{"compound": "Si(OH)3-Si(OH)3 + F⁻ in water, Si-Si bond cleavage (cluster model of silicon)", "system": "3 additional explicit water molecules, 1 M etchant, associative mechanism", "method": "ωB97M-V/C-PCM//B3LYP-D4", "remark": "this method missed its lab check", "G_rel of the reactant complex (RC) at 25 °C, with the infinitely separated reactants set to zero [kJ/mol]": -5.7, "relative Gibbs energy of TS1 (Si-F formation, 25 °C, separated reactants taken as zero) [kJ/mol]": 17.4, "free energy of intermediate 1 (adduct) at 25 °C with respect to the separated reactants [kJ/mol]": 13.0, "free energy of the Si–Si cleavage transition state TS2 at 25 °C relative to the reactants at infinite separation [kJ/mol]": 52.0, "ΔG of the second intermediate vs. separated reactants (bond broken, new group bound to the center, 25 °C) [kJ/mol]": 19.8, "Gibbs free energy change from the separated reactants to the product complex at 25 °C [kJ/mol]": -134.3}
{"compound": "the aqueous cleavage of the Si-O bond of Si(OH)F2-OSiH3 (a cluster model of SiO2) by acid hydrolysis with H3O⁺", "system": "1 further explicit water, etchant at 1 mol/L, associative path", "method": "PBE0-D3(BJ)/SMD//B3LYP-D4", "remark": "this method missed its lab check; with so few waters the separated reactants lie too high, so the etchant seems too reactive", "G_rel of the reactant complex (RC) at 25 °C, with the infinitely separated reactants set to zero [kJ/mol]": 26.5, "relative Gibbs energy of TS1 (Si-O formation, 25 °C, separated reactants taken as zero) [kJ/mol]": 65.7, "free energy of intermediate 1 (adduct) at 25 °C with respect to the separated reactants [kJ/mol]": 61.9, "relative free energy of the second transition structure (H transfer) at 25 °C, with the sum of the isolated reactants set to zero [kJ/mol]": 106.3, "Gibbs free energy of the second intermediate (adduct) relative to the separated reactants at 25 °C [kJ/mol]": 86.4, "G(TS3, Si-O breaking + H transfer) − G(separated reactants) at 25 °C [kJ/mol]": 85.4}
{"compound": "aqueous scission of the tin–oxygen bond in Sn(OH)F2-OSn(OH)3 (a molecular model for SnO2) by HF in the presence of H3O⁺", "system": "3 additional explicit water molecules, 1 M preassociated etchant, incoming ligand binds to the metal first", "method": "PBE0-D3(BJ)/SMD//B3LYP-D4", "remark": "this method missed its lab check; includes the metal's uptake of water; the metal may hold too few waters; forms with a further bridge, which can be much lower, were left out", "G_rel of the reactant complex (RC) at 25 °C, with the infinitely separated reactants set to zero [kJ/mol]": -133.5, "Gibbs energy with respect to the infinitely separated reactants of the intermediate with the bond intact and a new group other than water coordinated to the metal at 25 °C [kJ/mol]": -159.3, "ΔG‡(TS2) with respect to the separated reactants for Sn–O bond scission at 25 °C [kJ/mol]": -84.1, "Gibbs free energy change from the separated reactants to the product complex at 25 °C [kJ/mol]": -150.1}
{"compound": "the aqueous cleavage of the In-O bond of In(OH)2(H2O)-OSn(OH)3 (a cluster model of an oxide of In, Ga, Zn or Sn, such as IGZO or ITO) by water", "system": "3 further explicit waters, in pure water, hydrolysis", "method": "PBE0-D3(BJ)/SMD//B3LYP-D4", "remark": "this method missed its lab check; includes the metal's uptake of water; the metal may hold too few waters; forms with a further bridge, which can be much lower, were left out", "G_rel of the reactant complex (RC) at 25 °C, with the infinitely separated reactants set to zero [kJ/mol]": -75.7, "Gibbs free energy of activation for In–O bond cleavage at 25 °C relative to the separated reactants [kJ/mol]": -33.3, "Gibbs free energy change from the separated reactants to the product complex at 25 °C [kJ/mol]": -58.0}